Q: What does LDA give for Rh3Mg2In (P4/mmm) (remark: doubtful: it includes the strain energy of another functional's geometry)?
A: The formation energy per atom is -0.46 eV per atom.

Task: estimate the HSE06 result for HfWS2Te2 (P-6m2) (remark: doubtful: it includes the strain energy of another functional's geometry).
Answer: formation energy per atom -0.82 eV per atom

Task: estimate the LDA result for orthorhombic Ag2Na4PSb (Amm2, no. 38) (remark: doubtful: it includes the strain energy of another functional's geometry).
Answer: formation energy per atom -0.33 eV per atom

Q: What does HSE06 give for orthorhombic VCsS3 (C222_1, no. 20)?
A: The formation energy per atom is -1.07 eV per atom.

Task: estimate the HSE06 result for cubic AlWSr2O6 (Fm-3m, no. 225).
Answer: formation energy per atom -2.74 eV per atom

Task: estimate the PET-OMAD-S (machine-learned potential) result for trigonal Ca2SrAs2 (P-3m1, no. 164).
Answer: formation energy per atom -1.17 eV per atom

Q: What does HSE06 give for tetragonal W2NbZrGe2 (P4mm, no. 99)?
A: The formation energy per atom is -0.33 eV per atom.

Q: What does WC give for tetragonal Zn4CdS4Se (I-4m2, no. 119) (remark: doubtful: it includes the strain energy of another functional's geometry)?
A: The formation energy per atom is -0.75 eV per atom.

Q: What does r2SCAN give for tetragonal Ag2CaS4 (I4_1/a, no. 88)?
A: The formation energy per atom is -0.62 eV per atom.

Task: estimate the PBEsol result for Mg6Se4TeS (Cm).
Answer: formation energy per atom -1.16 eV per atom

Q: What does r2SCAN give for CdAl4P4Te (R3m)?
A: The formation energy per atom is -0.61 eV per atom.

Task: estimate the rev-vdW-DF2 result for monoclinic Cd2Zn2SeTe3 (C2, no. 5) (remark: doubtful: it includes the strain energy of another functional's geometry).
Answer: formation energy per atom -0.45 eV per atom

Task: estimate the PBEsol result for tetragonal SrBaNa2Sb2 (P-4m2, no. 115).
Answer: formation energy per atom -0.78 eV per atom

Task: estimate the vdW-DF-C09 result for Sc4GaB3O12 (P-1) (remark: doubtful: it includes the strain energy of another functional's geometry).
Answer: formation energy per atom -2.83 eV per atom

Q: What does PET-MAD-S 1.6 (machine-learned potential) give for vacancy-ordered double perovskite rubidium hafnium chloride?
A: The formation energy per atom is -2.31 eV per atom.

Q: What does SCAN give for tetragonal Ag2Pt4Mg2B (I4/mmm, no. 139) (remark: doubtful: it includes the strain energy of another functional's geometry)?
A: The formation energy per atom is -0.58 eV per atom.

Q: What does HSE06 give for kesterite-type copper zinc germanium selenide?
A: The formation energy per atom is -0.50 eV per atom.

Q: What does r²SCAN+D3(BJ)-ATM give for tetragonal Cu2ScYO2Se2 (P4mm, no. 99)?
A: The formation energy per atom is -2.13 eV per atom.

Q: What does rMS-RPBEl give for trigonal InGaPBi (P3m1, no. 156)?
A: The formation energy per atom is -0.07 eV per atom.

Q: What does PBEsol give for tetragonal InBa3O5 (I4/mcm, no. 140)?
A: The formation energy per atom is -2.16 eV per atom.

Q: What does PBEsol give for ScIrSi3 (I4mm)?
A: The formation energy per atom is -0.68 eV per atom.

Task: estimate the PBEsol result for tetragonal AlAg2BSe4 (I-4, no. 82).
Answer: formation energy per atom -0.31 eV per atom

Task: estimate the r²SCAN+D3(BJ)-ATM result for SrAl2S4 (I422).
Answer: formation energy per atom -1.75 eV per atom

Q: What does r2SCAN give for tetragonal CuSrSbF (P4/nmm, no. 129)?
A: The formation energy per atom is -1.86 eV per atom.

Q: What does MS1 give for monoclinic Sn2CdFeSbAs3 (Cm, no. 8) (remark: not the ground state; doubtful: it includes the strain energy of another functional's geometry)?
A: The formation energy per atom is 0.01 eV per atom.

Q: What does optB88-vdW give for SnHgSe2 (P63mc) (remark: doubtful: it includes the strain energy of another functional's geometry)?
A: The formation energy per atom is -0.15 eV per atom.

Q: What does r2SCAN give for rhombohedral Sn2InLiO6 (R3, no. 146)?
A: The formation energy per atom is -1.88 eV per atom.

Task: estimate the optPBE-vdW result for LaZrAu2Ge2 (P-3m1).
Answer: formation energy per atom -0.68 eV per atom

Q: What does BEEF-vdW give for La2PtTe (R-3m)?
A: The formation energy per atom is -1.37 eV per atom.

Q: What does PET-OMat-S (machine-learned potential) give for trigonal NbTiSiC (P-3m1, no. 164)?
A: The formation energy per atom is -0.68 eV per atom.

Task: estimate the PBEsol result for half-Heusler IrZrSb.
Answer: formation energy per atom -0.96 eV per atom

Q: What does HSE06 give for monoclinic Al3InSb2As2 (Cm, no. 8) (remark: doubtful: it includes the strain energy of another functional's geometry)?
A: The formation energy per atom is -0.35 eV per atom.